hybrid DFT (HSE06) gives a defect pair of tantalum on the hafnium site and carbon on the oxygen site (Ta_Hf–C_O) in HfO2 (Pca21, orthorhombic) (global-minimum configuration found for each charge state) (remark: not checked against measurements) a change in formation energy at a hydrostatic volume change of -1.5% (charge -3, Fermi level at the valence band top) of 216 meV, a change in formation energy at a hydrostatic volume change of +1.5% (charge -3, Fermi level at the valence band top) of -208 meV, a change in formation energy at -2% biaxial strain in the (001) plane (charge -3, Fermi level at the valence band top) of 97 meV, a change in formation energy at +2% biaxial strain in the (001) plane (charge -3, Fermi level at the valence band top) of -264 meV, a change in formation energy at -1% strain under uniaxial stress along [100] (charge -3, Fermi level at the valence band top) of 1 meV and a change in formation energy at +1% strain under uniaxial stress along [100] (charge -3, Fermi level at the valence band top) of -12 meV.